1. SiO2(101) (α-cristobalite, 4.9 single silanols/nm²), band of the bend of CH bonded to two C and Ru (mixed with the Si-O stretch of OH bonded to Ru and Si; the 5th highest in wavenumber of 5 such; 7 modes per cell) at the reacting site after the step O-H* + RuCp2 → O-Ru(C5H5)* + CpH, 1.6 nm² cell: r2SCAN+rVV10 (remark: the product may have lower forms) contribution of the assigned motion to the band 69 %
2. Si(100)-(2×1), with one H on each dimer atom, band of the twist of CH2 bonded to C and Si (mixed with the rock of CH3 bonded to C; the higher in wavenumber of 2 such; one mode per cell) at the reacting site after the step Si-H* + Si(nPr)(OMe)3 → Si-Si(nPr)(OMe)2* + MeOH, 1.2 nm² cell: r2SCAN+rVV10 (remark: the product may have lower forms) contribution of the assigned motion to the band 36 %